MgO, RTA, 300 K; PBEsol (partly with r2SCAN force constants) + Boltzmann transport (3- and 4-phonon and isotope scattering); phonon frequency (below which 10% of the heat is carried) 1.2 THz; phonon frequency (below which 50% of the heat is carried) 6.5 THz; phonon frequency (below which 90% of the heat is carried) 12 THz
tausonite (SrTiO$_3$), Na$_{Ti}$; DFT-r2SCAN; unpaired electrons (charge -1) 0.0; unpaired electrons (charge -2) 1; unpaired electrons (charge -3) 0.0
polar orthorhombic (Pca21) Hf$_{0.5}$Zr$_{0.5}$O$_2$ with Ca on 3.12% of the cation sites and compensating vacancies on 1.56% of the O sites, ε = -3% (biaxial), (001) film, Zr$_{16}$Hf$_{15}$CaO$_{63}$ SQS supercell, uniform P reversal, oxygen moving across the cation planes via a Pbcm structure; DFT-PBEsol (remark: not checked against measurements); switching barrier 115.6 meV per formula unit; energy of the reversed state relative to the start, with the dopants left in place 0.8 meV per formula unit; spontaneous polarization (half the charge switched along c) 64.6 μC/cm²
Se-doped β-Ga$_2$O$_3$ (C2/m, 2.78% of O sites substituted, 1.6×10²¹ cm⁻³), periodic array of neutral dopants, site beside 3 Ga (1 of them tetrahedral), at the undoped r2SCAN lattice, no spin-orbit coupling; LAK on r2SCAN geometries (remark: not checked against measurements); calculated band gap of the undoped host 3.243 eV
amorphous In-Ga-Zn oxide (In:Ga:Zn = 1:3:2), Zn atom (bonded to 5 O; to 4 O without the defect; 3.33 Å from the defect) at an O vacancy (charge 0; the missing O was bonded to 3 Ga; nearest metals Ga at 1.4 Å, Ga at 1.6 Å, Ga at 3.3 Å, Zn at 3.3 Å and Zn at 3.3 Å); DFT-r2SCAN (remark: not checked against measurements; a learned potential made the glass; with the core hole its sign may differ); initial-state Zn 1s binding-energy shift (relative to its element's mean in the defect-free film) 0.07 eV; initial-state Zn 1s binding-energy shift (relative to the same atom without the defect) 0.13 eV
interstitial molecular O$_2$ in low-density amorphous InGaZnO$_4$ (ρ = 5.24 g/cm³), at a void-edge site hosting molecular O$_2$ (S = 1) at q = 0, neither O coordinated to a metal; HISS (remark: a learned potential made the glass; not checked against measurements, and a related check on crystals missed; one site in one model; includes a lasting rearrangement of the glass); effective correlation energy U 0.42 eV
Si, Sb$_{Si}$-V$_{Si}$, charge -2, spin 1/2, about D3d symmetry, nucleus: Si with 4 Si at 2.36 Å, 3.84 Å from the atom with the most spin, mean of 6 alike; PBEsol on HSE06 geometries (remark: probably depends on the cell's size; sensitive to the k-mesh; rough, as it's sensitive to the k-mesh; the isotropic part lacks core polarization); isotropic ²⁹Si hyperfine coupling a -6.07 MHz; axial ²⁹Si hyperfine coupling b (A∥ = a + 2b) -0.10 MHz
ferroelectric t-PbTiO$_3$(001) (P4mm) between (001)-oriented platinum plates with no voltage across them, 17 cation planes thick, ending in PbO, at -1% biaxial strain, fcc Pt strained to fit the film, abrupt single-domain model, planes counted from the interface that the polarization points away from; r2SCAN+rVV10 (remark: not checked against measurements); density of states at the Fermi level in cation plane 1 0.14 per eV per cation; density of states at the Fermi level in cation plane 2 0.032 per eV per cation; density of states at the Fermi level in cation plane 3 0.0047 per eV per cation; density of states at the Fermi level in cation plane 4 0.0010 per eV per cation; density of states at the Fermi level in cation plane 5 0.00013 per eV per cation; density of states at the Fermi level in cation plane 6 3e-05 per eV per cation
amorphous SiBCN with 8% H (modelled as Si28B24N54C8H10), one CO2 molecule, at one cell's lowest site, centred 2.78 Å from the nearest atom of the undisturbed glass, closest contact O to H 2.41 Å; PBE0-D3(BJ) on r2SCAN+rVV10 geometries (remark: not checked against measurements; the glass is a bond-switching model; for the intact gas, which may also react with the glass); solution energy (from the free gas, negative if bound) -0.51 eV
the gas-phase dissociative electron attachment e⁻ + ZnMe(NCO) → Zn(NCO)⁻ + CH3; r2SCAN-D4//ωB97X-D3(BJ) (remark: not checked against measurements); thermochemical threshold energy at 0 K 0.98 eV
a-InGaZnO (In:Ga:Zn = 1:2:1), Zn atom (bonded to 4 O at 1.95 to 1.98 Å), defect-free, melt-quenched sample 1; HSE06 on r2SCAN geometries (remark: such values missed their lab check; a learned potential made the glass); quadrupole coupling C_Q of ⁶⁷Zn -6.2 MHz
bare Mo(110), MoCl5 adsorbed on a full inhibitor layer of butanal (bound by butanal → C4H7O* + ½ H2; 5.9 per nm²), less one molecule per cell,, 1.54 nm² cell, gas at 10 Pa; transition-state theory on r2SCAN+rVV10 (remark: not checked against measurements; each molecule is taken to wait as the bound ion; the adsorbed precursor is ionized, so this holds only at about one per cell; with estimated vibrations); log10 of the equilibrium fractional coverage by the intact molecule, ignoring reactions (400 °C) -0.4
rhombohedral Bi2Te3 (R-3m), interstitial H, in the growth that favours it most, with chemical potentials relative to the elements of -0.71 eV for H; r2SCAN+rVV10 with HSE06 band edges (remark: a lower state may be missing; not checked against measurements); formation energy with Fermi level at valence band top (charge +1) 1.16 eV; formation energy with Fermi level at valence band top (charge -1) 2.47 eV; formation energy with Fermi level in mid gap 1.58 eV
inner-sphere complexation of [GaF(H$_2$O)$_5$]²⁺ with F⁻ in water to give [GaF$_2$(H$_2$O)$_4$]⁺ and H$_2$O; PBE0-D3(BJ)/SMD//B3LYP-D4 with no outer waters (remark: the same calculation in ωB97M-V/SMD missed its lab check; the method's mean absolute error on like measurements is 8.8 log units); log10 of the binding constant at 25 °C 22.8
isolated slab with 6 metal-atom layers built from bulk P21/c Hf$_{0.5}$Zr$_{0.5}$O$_2$ in the (100) orientation, alternating Hf and Zr planes, bare surfaces; one-shot HSE06 on r2SCAN+rVV10 orbitals and geometries (remark: not checked against measurements); surface energy (mean of both faces) 1.72 J/m2; energy relative to the bulk monoclinic (P21/c) phase 490.3 meV per cation
aqueous In–P oxidation reaction between H$_2$O$_2$ and the InCl$_2$(H$_2$O)–PH$_2$ molecular cluster model of InP, 3 additional explicit waters, etchant concentration 1 mol L⁻¹, via a stepwise oxidation mechanism, not the lowest route located; r2SCAN-D4/SMD//B3LYP-D4 (remark: this method missed its lab check; the metal has fewer neighbors than in many solids, so may react far more easily than its film; the metal may hold too few waters; ωB97M-V's barriers on metals are below measured ones); Gibbs energy barrier at 25 °C (largest rise from the reactants or any minimum reached first) 60.7 kJ/mol
substrate-free ZrO$_2$ film 6 cation layers thick, cut parallel to the (110) plane of the tetragonal P42/nmc crystal, hkl in the 3.6 × 3.6 × 5.2 Å cell setting, 2 NH$_3$/26 Å² adsorbed on each face; PBEsol on r2SCAN+rVV10 geometries (remark: not checked against measurements; it may have no barrier to the lower form; only metastable); surface energy (mean of both faces, relative to the crystal and free NH3 at 0 K) 0.73 J/m2; energy relative to the bulk monoclinic (P21/c) phase and free NH3 at 0 K 280.1 meV per cation; energy change from the bare film (per NH3 taken up, negative if favorable) -0.902 eV
α-cristobalite SiO$_2$(101) surface with 4.9 single silanol groups per nm², band of the Si-O stretch of O bonded to Hf and Si (one mode per cell) at the reacting site after the step O-H* + Hf(NEtMe)4 → O-Hf(NEtMe)3* + HNEtMe, cell covering 1.6 square nanometres; r2SCAN+rVV10 (remark: such values missed their lab check in r2SCAN+rVV10; the product may have lower forms); harmonic wavenumber 1066 cm-1
H-passivated Si$_{0.5}$Ge$_{0.5}$(001)-2×1, except at the reaction site, pseudomorphic to Si with −2.0% in-plane strain, reaction SiHCl3(g) → SiHCl2* + Cl* (dissociative adsorption; SiHCl2 goes to the Ge atom and Cl to the Si atom) at the two atoms of one dimer (bare Si and bare Ge), cell cross-section 2.36 nm² parallel to the surface; transition-state theory on r2SCAN+rVV10 (remark: this method missed its lab check on barriers; a barrierless path may exist; one random arrangement of the alloy); log10 of the rate constant of crossing the barrier in s⁻¹ (from the adsorbed state, 800 °C) 10.4; log10 of the rate constant of crossing the barrier in s⁻¹ (from the adsorbed state, 1000 °C) 10.6
H-decorated O vacancy near the interface of amorphous HfO$_2$ on amorphous In$_3$GaZn$_2$O$_8$, 0.8 Å into the a-HfO$_2$ from interface 1; HISS (remark: one site in one model; the defect moves or rebonds away from this site; a lower structure may be missing; the passivant doesn't stay bonded at the defect; not checked against measurements); passivation reaction energy (negative if exothermic) exchanging atoms with H2 molecules (Fermi level at mid-gap of amorphous In3GaZn2O8) -1.15 eV
Pd$_2$Si (P$\bar{6}$2m, No. 189), F bound to the Pd vacancy, most favorable of the nonequivalent Pd sites, F in 1-fold Si coordination, counting the cost of creating the vacancy, chemical potentials of F from gaseous F$_2$ and of Pd from its elemental phase; DFT-r2SCAN (remark: not checked against measurements); solution energy (without zero-point energy) -0.65 eV; solution energy (with zero-point energy) -0.63 eV
the transition state in the aqueous cleavage of the In-N bond of In(OH)2(H2O)-NHIn(OH)2(H2O) (a cluster model of InN) by water, 3 further explicit waters, in pure water, hydrolysis; at this point: In-N breaks; B3LYP-D4/C-PCM; In-N distance (bond to the leaving group) 3.226 Å; magnitude of the imaginary frequency 111 cm-1
gaseous Sn(allyl)2, name: bis(allyl)tin; binary-encounter-Bethe (BEB) theory on Hartree-Fock orbitals with an ωB97M-V threshold (remark: not checked against measurements); electron-impact ionization rate coefficient (Maxwellian electrons, kT = 2 eV) 1.3e-15 m³/s; electron-impact ionization rate coefficient (Maxwellian electrons, kT = 3 eV) 7.4e-15 m³/s; electron-impact ionization rate coefficient (Maxwellian electrons, kT = 5 eV) 3.6e-14 m³/s; electron-impact ionization rate coefficient (Maxwellian electrons, kT = 10 eV) 1.6e-13 m³/s
gas-phase reaction Si2H6 → SiH2 + SiH4; r2SCAN-D4//PBE0-D3(BJ); reaction enthalpy at 298 K 248.5 kJ/mol
the gas-phase dissociation CrO2Cl(NH2) → CrOCl(NH2) + O; B2GP-PLYP-D3(BJ)//ωB97X-D3(BJ) (remark: not checked against measurements; the double hybrid and the other functionals disagree; spin-contaminated); bond dissociation energy at 0 K 6.16 eV
gas-phase ion-pair formation e⁻ + AlCl2(SMe) → AlCl2⁺ + SMe⁻ + e⁻; r2SCAN-D4//ωB97X-D3(BJ) (remark: not checked against measurements); thermochemical threshold energy at 0 K 9.87 eV
4H polytype of SiC (P6₃mc) in which phosphorus occupies 1.56% of the carbon sites (7.6×10²⁰ dopants per cm³), charge-neutral periodic doping, hexagonal site bonded to 4 silicon atoms, cell fixed to the undoped r2SCAN lattice, dopant site symmetry 3m, no spin-orbit interaction; LAK on r2SCAN geometries (remark: the same calculation in HSE06 missed its lab check; another form is close in energy, and other methods may prefer it); calculated change in the band gap on doping (between the host-like band edges) -0.101 eV
monoclinic HfO2 (P21/c), N on O's site next to N on O's site, charge -1, spin 1/2, on the O site with 4 Hf at a mean 2.20 Å and the O site with 4 Hf at a mean 2.20 Å, about Ci symmetry, nucleus: O with 3 Hf at 2.04 to 2.15 Å, 2.97 Å from the atom with the most spin, mean of 2 alike; r2SCAN on HSE06 geometries (remark: this charge is never the stable one; in a test radical the isotropic part was over 25% off the all-electron value); isotropic ¹⁷O hyperfine coupling a -3.18 MHz; axial ¹⁷O hyperfine coupling b (A∥ = a + 2b) -2.43 MHz
dangling bond of Si3≡C• type near the SiO$_2$ interface with both polar faces of 4H-SiC (model 4), 0.8 Å into the 4H-SiC from interface 2, the C face, (000-1), of 4H-SiC against SiO2, total charge 0, reaction: C• + H2 → C-H + H; HISS (remark: one path at one site in one model; the products have a lower arrangement; the same calculation in HSE06 missed its lab check); energy of the final state relative to the neutral dangling bond alone and H2 in the gas 0.54 eV
three-coordinated Si dangling-bond site (neighbours: two Si, one O) near the interface of La-doped HfO$_2$/SiO$_2$ on a Si(001) substrate, 0.4 Å into the Si from interface 4, the lower (001) face of Si against SiO2, total charge 0, reaction: Si• + H2 → Si-H + H; RPBE + transition-state theory with a kT/h prefactor (remark: one path at one site in one model; the released atom ends up bonded, not free; the same calculation in HSE06 missed its lab check); log10 of the zero-point-corrected forward rate per second (at 125 °C) -0.7; log10 of the zero-point-corrected forward rate per second (at 400 °C) 5.1; log10 of the zero-point-corrected reverse rate per second (at 125 °C) -0.4; log10 of the zero-point-corrected reverse rate per second (at 400 °C) 5.3
reaction Rh(cod)(Cp)* + H* → Rh(cod)* + CpH* on Rh(111) precovered with 5.1 H per nm², 1.57 nm² cell, cod: 1,5-cyclooctadiene; harmonic transition-state theory on RPBE//rev-vdW-DF2 (remark: the path may rise further; a lower path may have been missed; only an estimate, as no saddle converged; may be too fast, as any rise to the separated fragments isn't counted); log10 of the forward rate constant in s⁻¹ (200 °C, per site at unit coverages) 6.0; log10 of the forward rate constant in s⁻¹ (300 °C, per site at unit coverages) 7.2; log10 of the forward rate constant in s⁻¹ (400 °C, per site at unit coverages) 8.1
MgCp2 adsorbed on bare RuAl(110), coverage 1.00 per nm², reacted: split into MgC5H5 (on Al and Ru) and C5H5 (on Ru), 5 Mg-C bonds opened; r2SCAN+rVV10 (remark: this method missed its lab check; other products may be lower); reactive adsorption energy from the gas (negative if exothermic) -2.87 eV